Calculations on (tert-butylimido)tris(dimethylamido)tantalum adsorbed on a full inhibitor layer of aniline (bound by aniline → C6H6N* + ½ H2; 1.9 per nm²), less one molecule per cell, on clean (0001) surface of ruthenium (1.57 nm² cell) with r2SCAN+rVV10 (remark: not checked against measurements) yield an E_ads of the molecule (negative = bound) of -3.08 eV.
With r2SCAN+rVV10, we obtain for tetrakis(dimethylamido)zirconium adsorbed on amorphous HfO2 with 6.7 OH per nm² (1.19 nm² cell) (remark: not checked against measurements; one patch of a glass that a learned potential made) an E_ads of the molecule (negative = bound) of -1.05 eV.
With rev-vdW-DF2//r2SCAN+rVV10, we obtain for isopropanol adsorbed on clean (111) surface of copper (0.88 nm² cell) (remark: this method missed its lab check on desorption) an E_ads of the molecule (negative = bound) of -0.52 eV.
With rev-vdW-DF2//r2SCAN+rVV10, we obtain for tetrakis(dimethylamido)molybdenum adsorbed on a full inhibitor layer of bis(dimethylamino)dimethylsilane (bound by SiMe2(NMe2)2 → SiC6H17N2* + ½ H2; 2.0 per nm²) on clean (110) surface of molybdenum (1.54 nm² cell) (remark: not checked against measurements; its electronic state is in doubt) an E_ads of the molecule (negative = bound) of -0.46 eV.
With r2SCAN+rVV10, we obtain for (dimethylamino)trimethylsilane adsorbed on hydroxylated rutile SnO2(110), with 4.7 terminal OH and 4.7 bridging OH per nm² (1.29 nm² cell) (remark: not checked against measurements; a lower, reacted state exists; sensitive to the slab's thickness) an E_ads of the molecule (negative = bound) of -0.79 eV.
With r2SCAN+rVV10, we obtain for Mo(CO)6 adsorbed on a full inhibitor layer of acetic acid (bound by AcOH + OH* → C2H3O2* + H2O; 5.4 per nm²), less one molecule per cell, on non-crystalline Al2O3 with 7.2 surface OH groups per square nanometer (1.11 nm² cell) (remark: not checked against measurements; one patch of a glass that a learned potential made; the reference layer relaxed to a lower form; the slab has a lower form) an E_ads of the molecule (negative = bound) of -0.74 eV.
Calculations on bis(ethylcyclopentadienyl)ruthenium adsorbed on a full inhibitor layer of tris(dimethylamino)(methyl)silane (bound by SiMe(NMe2)3 + H* → SiC5H15N2* + C2H7N; 1.4 per nm²), less one molecule per cell, on non-crystalline SiO2 with 4.1 surface OH groups per square nanometer (1.45 nm² cell) with optB88-vdW//r2SCAN+rVV10 (remark: not checked against measurements; one patch of a glass that a learned potential made; the slab has a lower form) yield an E_ads of the molecule (negative = bound) of -1.45 eV.
Calculations on tricarbonyl(trimethylenemethane)ruthenium adsorbed on a full inhibitor layer of butanoic acid (bound by nPrCOOH + NH2* → C4H7O2* + NH3; 4.3 per nm²) on amorphous Si3N4 with 4.3 NH2 and 4.3 NH per nm² (1.16 nm² cell) with HSE06-D3(BJ)//r2SCAN+rVV10 (remark: not checked against measurements; one patch of a glass that a learned potential made; the slab has a lower form) yield an E_ads of the molecule (negative = bound) of -0.63 eV.
With HSE06-D3(BJ)//r2SCAN+rVV10, we obtain for HfI4 adsorbed on AlN(0001) with three NH2 and one NH3 per four surface Al atoms (1.00 nm² cell) (remark: not checked against measurements; the polar slab has an unscreened field) an E_ads of the molecule (negative = bound) of -2.36 eV.
Calculations on HfCl4 adsorbed on OH-terminated wurtzite ZnO(0001) with a bridging hydroxyl density of 5.6 nm⁻² (1.08 nm² cell) with ωB97M-V//r2SCAN+rVV10 (remark: not checked against measurements; includes a rearrangement of the surface; the polar slab has an unscreened field) yield an E_ads of the molecule (negative = bound) of -3.83 eV.
With ωB97M-V//r2SCAN+rVV10, we obtain for tetrakis(dimethylamido)hafnium adsorbed on a full inhibitor layer of (dimethylamino)trimethylsilane (bound by SiMe3(NMe2) + H* → SiC3H9* + C2H7N; 3.0 per nm²), less one molecule per cell, on hydroxylated monoclinic ZrO2(-111) with 4.5 bridging OH nm⁻² (1.33 nm² cell) (remark: not checked against measurements; includes a rearrangement of the surface) an E_ads of the molecule (negative = bound) of -1.07 eV.
With r2SCAN+rVV10, we obtain for tricarbonyl(trimethylenemethane)ruthenium adsorbed on a full inhibitor layer of aniline (bound by aniline → C6H6N* + ½ H2; 4.5 per nm²) on bare TiN(100) (1.78 nm² cell) (remark: not checked against measurements; its electronic state is in doubt) an E_ads of the molecule (negative = bound) of -0.42 eV.
Calculations on HfI4 adsorbed on non-crystalline TiO2 with 4.1 surface OH groups per square nanometer (1.46 nm² cell) with r2SCAN+rVV10 (remark: not checked against measurements; one patch of a glass that a learned potential made) yield an E_ads of the molecule (negative = bound) of -2.26 eV.
With rev-vdW-DF2//r2SCAN+rVV10, we obtain for Ge2H6 adsorbed on Si0.5Ge0.5(100)(2×1) at 1 ML Cl coverage (one Cl on each dimer atom) (1.22 nm² cell) (remark: not checked against measurements; a lower, reacted state exists; one random arrangement of the alloy) an E_ads of the molecule (negative = bound) of -0.23 eV.
Calculations on tricarbonyl(trimethylenemethane)ruthenium adsorbed on a full inhibitor layer of (dimethylamino)trimethylsilane (bound by SiMe3(NMe2) + H* → SiC3H9* + C2H7N; 3.4 per nm²), less one molecule per cell, on non-crystalline InGaZnO4 with 6.9 surface OH groups per square nanometer (1.16 nm² cell) with HSE06-D3(BJ)//r2SCAN+rVV10 (remark: not checked against measurements; one patch of a glass that a learned potential made; the slab has a lower form) yield an E_ads of the molecule (negative = bound) of -0.61 eV.
With rev-vdW-DF2//r2SCAN+rVV10, we obtain for HfCl4 adsorbed on a full inhibitor layer of (dimethylamino)trimethylsilane (bound by SiMe3(NMe2) → SiC5H14N* + ½ H2; 1.8 per nm²) on bare Pt(111) (1.67 nm² cell) (remark: not checked against measurements; it binds more strongly between the inhibitors) an E_ads of the molecule (negative = bound) of -0.40 eV.
Calculations on tricarbonyl(trimethylenemethane)ruthenium adsorbed on a full inhibitor layer of acetylacetone (enol) (bound by Hacac + OH* → C5H7O2* + H2O; 2.8 per nm²), less one molecule per cell, on wz-CoO(0001) with 5.7 bridging OH nm⁻², as a model of the native oxide on cobalt (1.40 nm² cell) with HSE06-D3(BJ)//r2SCAN+rVV10 (remark: not checked against measurements) yield an E_ads of the molecule (negative = bound) of -0.66 eV.
With RPBE//r2SCAN+rVV10, we obtain for tetrakis(dimethylamido)hafnium adsorbed on bare NiAl(110) (0.92 nm² cell) (remark: not checked against measurements; crowded by its periodic images) an E_ads of the molecule (negative = bound) of 0.51 eV.
With HSE06-D3(BJ)//r2SCAN+rVV10, we obtain for MoO2Br2 adsorbed on Mo native oxide, modeled as a-MoO3 with 4.1 OH/nm² (1.46 nm² cell) (remark: not checked against measurements; one patch of a glass that a learned potential made) an E_ads of the molecule (negative = bound) of -0.84 eV.
Calculations on Mo(CO)6 adsorbed on non-crystalline Ta2O5 with 4.7 surface OH groups per square nanometer (1.27 nm² cell) with ωB97M-V//r2SCAN+rVV10 (remark: not checked against measurements; one patch of a glass that a learned potential made; the slab has a lower form) yield an E_ads of the molecule (negative = bound) of -0.86 eV.
Calculations on methoxo(methyl)bis(methylcyclopentadienyl)hafnium adsorbed on a full inhibitor layer of ethanol (bound by EtOH → C2H5O* + ½ H2; 6.7 per nm²), less one molecule per cell, on clean (110) surface of tungsten (1.48 nm² cell) with r2SCAN+rVV10 (remark: not checked against measurements; the reference layer relaxed to a lower form) yield an E_ads of the molecule (negative = bound) of -0.72 eV.